Task: estimate the HSE06 result for the rubidium indium ruthenium oxide Rb3In3RuO8 (No. 166).
Answer: calculated E_gap 2.04 eV